Computed values

formula, symmetry, case, theory, remark, result
the first intermediate in the aqueous cleavage of the B-O bond of B(OH)2-OSi(OH)3 (a cluster model of borosilicate glass) by HF, -, "6 further explicit waters, etchant at 1 mol/L, associative path; at this point: adduct", ωB97M-V/SMD//B3LYP-D4, -, Wiberg bond order between the central B and the leaving O 0.80; intrinsic atomic orbital partial charge on the central boron atom 0.93 e; leaving O atom charge (IAO) -0.91 e; Wiberg bond order of the new B–F bond 0.66
interstitial H near the Si3N4/GaN(1-100) interface, -, "4.6 Å into the amorphous Si3N4 from interface 2, bonded to 1 N at charge +1, bonded to 1 Si at charge -1", HSE06, one site in one model, "net spin moment, q = +1 0.00 μ_B; nearest-neighbour distance of the H atom (H–N), q = +1 1.013 Å; atomic charge of H in the intrinsic atomic orbital basis, charge state +1 0.31 e"
2H-WSe2, P63/mmc, "O on Se's site next to a vacancy of W, 2H polytype, at the measured lattice, charge -2, C1 but nearly Cs symmetry, local vibrational mode: the 2nd highest of 3, an asymmetric W-O-W stretch", PBEsol, the ground state's spin is unsure, "ω_harm (72-site cell, 1 k-point) 472 1/cm"
β-Si3N4(0001) with surface densities of 6.0 nm⁻² for NH2 and 6.0 nm⁻² for NH, -, "band of the antisymmetric N-H stretch of weakly hydrogen-bonded NH2 bonded to Hf and Si (one mode per cell) at the reacting site after the step N-H* + HfBr4 → N-HfBr3* + HBr, 1.5 nm² cell", r²SCAN+rVV10, such values missed their lab check in r2SCAN+rVV10; the product may have lower forms; rough for a hydrogen-bonded group, 0→1 transition wavenumber (Morse oscillator estimate) 3364 1/cm
ordered Hf0.5Zr0.5O2, Pc, "(La(Zr)–V(O)) defect complex, polar orthorhombic phase, Hf and Zr in alternate (001) planes, charge -3, on the O site with 2 Zr at 2.04 to 2.16 Å and 1 Hf at 2.13 Å, atom: Zr with 6 O at 2.11 to 2.35 Å, 2.1 Å from the defect", r2SCAN, the vacancy's electrons may be shared out unevenly, Zr Bader charge q (ground state) 1.87 e; Zr Bader charge variation ΔQ with respect to the perfect lattice -0.80 e
bare Al(111), -, "C atom (in C8H13Pt; bonded to 3 C and Pt) of the adsorbed product of the step Pt(MeCp)Me3 → Pt(MeCp)Me2* + Me*, coverage 0.91 per nm²", r²SCAN ΔSCF on r²SCAN+rVV10 geometries, not checked against measurements; the product may have lower forms, "initial-state part of the C 1s shift (relative to C bonded to 3 C and Pt in gaseous Pt(MeCp)Me3, after adding the adsorbate-free surface's work function) 0.22 eV"
"monolayer AlS (GaSe type) on monolayer PtS2, antiparallel-stacked, AbC BaaB", -, "sites lettered from the bottom, anions in capitals, strained to a common lattice", rev-vdW-DF2 with spin-orbit coupling, not checked against measurements, valence band edge vs. the vacuum level above the top surface (at 0.30 of the way along Γ→K) -6.052 eV; VBM weight on layer 1 from the bottom 66 %; VBM weight on layer 2 from the bottom 34 %; lowest conduction-band energy referred to the vacuum above (at 0.46 of the way from the zone centre to M) -4.621 eV; CBM weight on layer 1 from the bottom 98 %; CBM weight on layer 2 from the bottom 2 %
bare α-quartz SiO2(0001) reconstructed with surface Si-O-Si bridges, -, "gain peak (mostly the symmetric N-C stretch of CH3 bonded to N) in the infrared difference spectrum (after less before, reacting groups only, field normal to the surface, 20 cm-1 line width) of the step SiMe3(NMe2) → SiMe3* + NMe2*, 1.4 nm² cell", r²SCAN+rVV10, such values missed their lab check in r2SCAN+rVV10; the product may have lower forms, harmonic frequency ω 1020 1/cm
wurtzite-phase Al0.67Sc0.33N (0001) layer between two grounded Ti-terminated TiN (111) contacts, -, "8 cation planes thick, ordered alloy with zigzag chains of the rarer cation, rock-salt TiN strained to fit the film, abrupt single-domain model, with W in place of the metal of the electrode's first plane at its top interface, at the bottom electrode", TASK on r²SCAN+rVV10 geometries, the same calculation in r2SCAN+rVV10 missed its lab check; the electrode is strained by up to 5.6%; an electrode reconstructed; includes any change in the interface's bonding, n-type Schottky barrier for P away from the electrode relative to P toward it -1.14 eV
"aqueous conversion of [TeO2(C2H4NO2)2(OH)]⁻ (distorted octahedral, singlet, ligand bound by 2 amine N and 1 carboxyl O) to [TeO2(C2H4NO2)(C2H5NO2)(OH)2]⁻ (octahedral, singlet, ligand bound by 1 amine N and 1 carboxyl O, protonated at amine N)", -, "balanced by liquid water; ligand, in any protonation state: glycinate", ωB97M-V/SMD//B3LYP-D4 with no outer waters, not checked against measurements, ΔG°(25 °C) 7.8 kJ/mol
"chlorinated α-Al2O3(0001), with 5.1 terminal Cl and 5.1 bridging OH per nm²", -, "recoil ejection of OH from the surface, kick along the outward normal to the group OH as a whole, which has 3 O-Al bonds to the surface and whose O lies 2.63 Å below the highest atom, 1.37 nm² cell at 0 K, one trajectory after a recoil of 10.66 eV", r²SCAN molecular dynamics, -, z(4.97 fs) − z(0) for OH 0.54 Å; z(10.11 fs) − z(0) for OH 1.05 Å; z(16.09 fs) − z(0) for OH 1.54 Å; z(24.46 fs) − z(0) for OH 2.03 Å; z(36.46 fs) − z(0) for OH 2.55 Å; z(49.96 fs) − z(0) for OH 3.05 Å
amorphous InGaZnO4 with 6.9 OH per nm², -, "surface Zn atom (bonded to 4 O; 2.6 Å below the adsorbate-free surface's top heavy atom) beside the adsorbed product of the step O-H* + O-AlEt2* → (O)2AlEt* + C2H6 (earlier: AlEt3 monomer binds at O-H and loses Et as C2H6), coverage 0.86 per nm²", r²SCAN ΔSCF on r²SCAN+rVV10 geometries, "its lab check passed, but had no case like this; one small patch, and a learned potential made the glass; the surface is metastable, as it has a lower form; the product may have lower forms", "Zn 2p3/2 chemical shift referenced to the substrate's own Zn 2p3/2 line 0.11 eV; Zn 2p3/2 CLS in the initial-state approximation, relative to the substrate peak -0.07 eV; Zn 2p3/2 final-state shift vs. the substrate line 0.18 eV"
4H-SiC, -, "Mo(i), 4H polytype, charge +1, spin 1/2, about C3v symmetry, nucleus: Si with 4 C at 1.86 to 1.89 Å, 4.91 Å from the atom with the most spin, mean of 3 alike", PBEsol on HSE06 geometries, -, Voronoi spin population of the atom 0.003 electrons
"AlN(10-10) with F on all top-layer Al sites and H on all top-layer N sites, one atom per site", -, "recoil ejection of N from the surface, kick along the outward normal to the N atom, which has 4 N-Al bonds to the surface and lies 2.47 Å below the highest atom, 0.93 nm² cell at 0 K", RPBE on r²SCAN geometries, not checked against measurements, frozen-geometry removal energy E_rem of neutral N 10.91 eV
migration of Ru atoms through the bulk copper lattice, -, -, rev-vdW-DF2, the same calculation in r2SCAN missed its lab check, overall diffusion activation energy (migration plus any defect formation) 2.34 eV
6-coordinate surface site on α-AlF3(01-12), -, "reaction Al* + 3 F* + 3 CF3COOH(g) → Al vacancy + Al(CF3COO)3(g) + 3 HF(g) at a top Al atom (originally bonded to 6 F), 1.92 nm² cell", r²SCAN+rVV10, this method missed its lab check on which materials etch, ΔE_overall per atom removed 5.68 eV
hexagonal Os, P6_3/mmc, "in tension along [2-1-10], other stresses relaxed", RPBE, -, true tensile stress at 13.8% strain 35.5 GPa; true tensile stress at 15% strain 33.6 GPa
HCOOH* decomposition to HCOO* and H* on the (111) face of iridium carrying 1.9 acetylacetonate groups per square nanometer, -, "1.61 nm² cell, acac: acetylacetonate", rev-vdW-DF2, this method missed its lab check on clean surfaces' barriers; any barrier to entering the layer is left out, ETS relative to the gas-phase reactant -0.40 eV
cubic ZnS, -, "As hopping between interstitial positions, path: the lowest for long-range travel, charge -1", r2SCAN, a rival form or path lies close; not checked against measurements, "minimum eigenvalue of ΔPij = Pij(saddle) − ⟨Pij(ground state)⟩, averaged over orientations, P being the elastic dipole tensor (positive for expansion) -7.3 eV; ΔP2 (ΔP1 ≤ ΔP2 ≤ ΔP3), principal values of the saddle-point elastic dipole minus the orientation-averaged ground-state dipole, positive = expansive -0.9 eV; largest principal value of the saddle-point elastic dipole tensor relative to the orientationally averaged ground-state dipole tensor (positive for lattice expansion) 3.2 eV"
"Hf0.5Zr0.5O2:Li (Pca2₁, 6.25% cation-site substitution, 4.69% of O sites vacant for charge balance)", -, "stress-free, one quasi-random Hf15Zr15Li2O61 cell", r²SCAN+rVV10, the polar phase is strongly distorted, effective coordination number of Li 4.0; mean interatomic distance from Li to its bonded neighbors 2.028 Å; effective coordination number of Hf 6.5; mean interatomic distance from Hf to its bonded neighbors 2.116 Å; effective coordination number of Zr 6.5; mean interatomic distance from Zr to its bonded neighbors 2.140 Å
amorphous HfO2 capacitor with Ti3AlC(001) electrodes, -, O atom (bonded to 4 Hf at 2.03 to 2.81 Å; 3.4 Å from the defect's centre; 4.5 Å into the amorphous HfO2 from the electrode's outer plane) at N on O's site (1.6 Å into the amorphous HfO2 from the electrode's outer plane) in a stack, r2SCAN, one small model of the interface; the stack's own moments are left out, "q_Bader(O) in the ground state -1.34 e; electron accumulation on the atom upon its core ionization, counted over bands within approx. 1 eV of the Fermi level 0.00"
amorphous InGaO_x (In/Ga = 1/5), -, "Ga atom (neighbours O at 1.86, 1.91, 2.06 and 2.12 Å; H at 1.58 Å; nearest metal Ga at 3.17 Å; 1.58 Å from the defect) at an O vacancy holding one H (charge -1; as H on metal; the missing O was bonded to 3 Ga; nearest metals Ga at 1.6 Å, Ga at 1.8 Å, Ga at 2.5 Å, Ga at 3.4 Å and Ga at 3.6 Å)", LAK ΔSCF on r²SCAN geometries, "not checked against measurements; a learned potential made the glass; metals trap two of the electrons, and in HSE06 such forms are almost never as stable as charge +1; without the cell's charged background, about 0.2 eV higher per unit of positive charge", Ga 2p core-level binding energy shift relative to the Ga average in the defect-free film 0.09 eV
the reaction HfCp2NCl* + H* → HfCp2N* + HCl* on Hf/N-terminated HfN(100), -, -, r²SCAN+rVV10//rev-vdW-DF2, "the same calculation in rev-vdW-DF2 missed its lab check; a much lower path may exist; only an estimate, as no saddle converged; a reactant or product has no intact minimum", transition-state energy relative to the separately adsorbed reactants 3.68 eV
amorphous GaZnO_x (Ga/Zn = 1/1), -, "O atom (of a hydroxyl; neighbours Zn at 1.92 Å (which has 4 O), Zn at 2.11 Å (4 O), Zn at 2.21 Å (4 O); H at 0.976 Å; 0.98 Å from the defect) at interstitial H (charge +1; as a hydroxyl; nearest metals Zn at 2.4 Å, Zn at 2.4 Å, Zn at 2.4 Å, Zn at 2.7 Å and Ga at 2.7 Å)", r²SCAN ΔSCF, "a learned potential made the glass; without the cell's charged background, about 0.2 eV higher per unit of positive charge", O 1s core-level binding energy shift relative to the O average in the defect-free film 1.61 eV
RuTi, Pm-3m, "Os migration by the vacancy mechanism, on Ru's site, paired with a vacancy of Ru", optB86b-vdW on r²SCAN geometries, not checked against measurements, "Eb(solute–vacancy), with Eb > 0 for attraction 0.05 eV"
gaseous SeMe(tBu)⁻, -, "doublet, in loosely held pieces, anion of: (tert-butyl)(methyl)selenium", ωB97X-D3(BJ), the ion is at best metastable, Hirshfeld partial charge on selenium -0.64 e; spin population (Hirshfeld) of the selenium atom 0.01
reaction 2 Ni(CH2CHCH2)Cp(g) + 7 [Al(CH3)2Cl]2(g) + 17/2 H2(g) → Ni2Al3(s) + 2 Al(CH2CHCH2)(CH3)2(g) + 2 AlCp(g) + 7 Al(CH3)Cl2(g) + 17 CH4(g), -, -, CCSD(T) with measured sublimation enthalpies and rev-vdW-DF2's formation energy of the solid, -, ΔH(298 K) of reaction -1.21 eV
"monolayer of MoS2, then modified (S replaced by 2 O: 5.7 per nm²)", -, "recoil ejection of SO3 from the surface, kick along the outward normal to the group SO3 as a whole with ligands that it shared with its neighbours, which has 1 S-O and 1 O-Mo bonds to the surface and whose S lies 0.71 Å below the highest atom, 1.40 nm² cell at 0 K, one trajectory after a recoil of 2.007 eV", r²SCAN molecular dynamics, "may be off, as the trajectory didn't conserve energy well", magnetic moment enclosed by the atom-centred spheres of the SO3 at a simulation time of 29.04 fs 0.00 μ_B; magnetic moment enclosed by the atom-centred spheres of the SO3 at a simulation time of 74.04 fs 0.00 μ_B; magnetic moment enclosed by the atom-centred spheres of the SO3 at a simulation time of 122.04 fs 0.00 μ_B; magnetic moment enclosed by the atom-centred spheres of the SO3 at a simulation time of 179.04 fs 0.00 μ_B; magnetic moment enclosed by the atom-centred spheres of the SO3 at a simulation time of 236.04 fs 0.00 μ_B
an O vacancy with added S near the interface of amorphous SiO2 on amorphous InGaZnO4, -, 3.3 Å into the amorphous InGaZnO4 from interface 1, TASK, one site in one model; a metastable level in HSE06; the glass itself may hold the carrier; the passivant doesn't stay bonded at the defect; includes a wider rearrangement of the stack; an unsure charge correction; the same calculation in HSE06 missed its lab check, (+6/+5) charge transition level above the VBM of amorphous InGaZnO4 2.39 eV
polar orthorhombic (Pca21) HfO2 with Sn on 6.25% of the cation sites, -, "(001) film at -2% biaxial strain, one quasi-random Hf30Sn2O64 cell, uniform polarization reversal with the polar and spacer layers swapping roles", HSE06 on r²SCAN+rVV10 geometries, -, computed electronic band gap (at the transition state) 5.73 eV
aqueous cleavage of the Ge-O bond of Ge(GeH3)(OH)2-OGeH3 (a cluster model of germanium's native oxide) by water, -, "3 further explicit waters, in pure water, associative path", PBE0-D3(BJ)/SMD//B3LYP-D4, this method missed its lab check, Gibbs energy change ΔG for forming the prereaction complex from the separated reactants at 25 °C 12.5 kJ/mol; free energy of activation from the separated reactants to the first transition state at 25 °C (Ge–O bond formation with 2 hydrogen transfers) 85.8 kJ/mol; ΔG of the adduct intermediate with respect to the separate reactants at 25 °C 43.7 kJ/mol; Gibbs free energy of the product complex relative to the separated reactants at 25 °C 17.5 kJ/mol
clean TiN(100), -, "Sn atom (in C6H18N3Sn; bonded to 3 N) of the adsorbed product of the step Sn(NMe2)4 → Sn(NMe2)3* + NMe2*, coverage 0.86 per nm²", r²SCAN ΔSCF on r²SCAN+rVV10 geometries, "its lab check passed, but had no case like this; its calibration, in a metal, may not carry over; the product may have lower forms", BE(Sn 3d5/2) relative to the Fermi edge with single-line experimental calibration 486.84 eV